Q: What does r2SCAN give for the (001) facet of Cu3Co (space group Cmcm, orthorhombic) (7.0 Å thick)?
A: The work function is 4.53 eV.

Q: What does PBEsol give for the (010) facet of NiPdGe2 (space group Pmc2_1, orthorhombic) (18.0 Å thick)?
A: The work function is 4.38 eV.

Task: estimate the PBEsol result for Ga substituting for Sn in vacancy-ordered double perovskite Rb2SnCl6 (space group Fm-3m) (1 in 4) (remark: doubtful).
Answer: total spin magnetic moment of the cell 0.500 μ_B and maximum local spin moment 0.048 μ_B

Task: estimate the PBE result for the (11-20) facet of PtSeTe (space group P3m1, trigonal) (7.8 Å thick) (remark: doubtful: it includes the strain energy of another functional's geometry).
Answer: γ_surf 0.82 J/m2

Q: What does HSE06 give for the (001) facet of beta-stannous telluride (9.4 Å thick)?
A: The conduction band minimum below the vacuum level is 3.73 eV.
Measurements on SnTe (cubic, Fm-3m) find an electron affinity of 4.5 eV (298 K).

Q: What does PBEsol give for a neutral Ir_{Zn} center in ZnIrHfCa (space group F-43m, cubic) (32-atom supercell, elemental reference states)?
A: The energy of formation is -1.05 eV.

Q: What does PBE give for a neutral V_{Si} center in Zn2GeSiN4 (space group Pc, monoclinic) (calculated in a cell of 32 atoms) (remark: doubtful: the moment doesn't fit the electron count, so bands are partly filled on this k-mesh)?
A: The total spin magnetic moment of the cell is 2.209 μ_B and the maximum local spin moment is 0.705 μ_B.

Q: What does r2SCAN give for the (010) surface of AgCu2Sn (space group P21/m) (4.3 Å film) (remark: doubtful: it includes the strain energy of another functional's geometry)?
A: The γ_surf is 0.77 J/m2.

Task: estimate the PBE+D3(BJ) result for a Br_{I} center (next to 3 Mn) in MnPbI4 (space group R-3m, rhombohedral) (1-in-16 replacement).
Answer: substitution energy E_sub -0.24 eV

Q: What does PBEsol give for the (010) facet of Ni2Pt2Co (space group Imm2, orthorhombic) (5.4 Å thick)?
A: The work function is 5.23 eV.

Task: estimate the PBEsol result for silver aluminum ditelluride (AgAlTe2) (space group Pm, monoclinic).
Answer: length of lattice vector a 7.415 angstrom, b lattice parameter 7.795 angstrom and unit-cell parameter c 7.469 angstrom

Task: estimate the PBEsol result for lutetium orthoaluminate (LuAlO3) (space group R3c, rhombohedral).
Answer: length of lattice vector a 5.188 angstrom and unit-cell parameter c 12.80 angstrom

Task: estimate the PBEsol result for Ge2SiN4 (space group Imma, orthorhombic).
Answer: length of lattice vector a 5.705 angstrom, b lattice parameter 5.731 angstrom and unit-cell parameter c 8.092 angstrom

Q: What does LDA give for the (10-10) facet of ZnMnSe2 (space group P-3m1, trigonal) (6.5 Å thick)?
A: The computed E_gap is 0.00 eV.

Q: What does PBE0@PBE give for a (110) slab of aluminium nitride (AlN) (thickness ≈ 9 Å, Ga substituted for the outermost Al)?
A: The ionization potential is 5.78 eV.

Task: estimate the PBE result for a Sb_{Sn} center in ordered Sn0.125Ge0.875 (space group Pmm2, orthorhombic) (1-in-4 replacement).
Answer: length of lattice vector a 4.163 angstrom, b lattice parameter 8.351 angstrom, unit-cell parameter c 5.899 angstrom, mean distance between the dopant and its 4 nearest neighbours 2.695 angstrom and lattice volume change on a per-atom basis 0.985 %

Q: What does PBE+D3 give for a neutral V_{Se} center in tetradymite-type Sb2SeTe2 (+2% biaxial strain in the (0001) plane, 35-atom supercell) (remark: doubtful)?
A: The computed HOMO-LUMO gap is 0.073 eV.

Task: estimate the PBE result for W2Ta (space group P-3m1, trigonal) (remark: doubtful).
Answer: ⟨vF⟩ 7.237 10⁵ m/s

Task: estimate the PW91 result for HfSrCO (space group R3m, rhombohedral).
Answer: computed smallest direct gap 1.025 eV

Q: What does r2SCAN give for a neutral Al_{In} center (site 2 of 2) in AlGaIn2P4 (space group R3m, rhombohedral) (32-atom supercell, elemental reference states)?
A: The energy of formation is -0.84 eV.

Q: What does PBE give for a Bi_{Mg} center in magnesium difluoride (MgF2) (space group Imma, orthorhombic) (1-in-8 replacement)?
A: The substitution energy E_sub is 5.87 eV.

Q: What does r2SCAN+rVV10 give for the (010) facet of dicalcium lead tetraoxide (Ca2PbO4) (space group Pbam, orthorhombic) (19.8 Å thick)?
A: The conduction band minimum below the vacuum level is 3.20 eV.

Q: What does PBE give for a neutral Hf vacancy (site 1 of 4) in Hf4N3 (space group R3m) (28-atom cell)?
A: The electronic density of states near the Fermi level (within about 0.4 eV) is 0.387 states/eV per atom.

Q: What does PBE give for a Mn_{Co} center (site 4 of 8) in NiCo8Nb2Ta (space group Pmm2, orthorhombic) (with 12.5% manganese) (remark: doubtful)?
A: The total spin magnetic moment of the cell is 2.286 μ_B.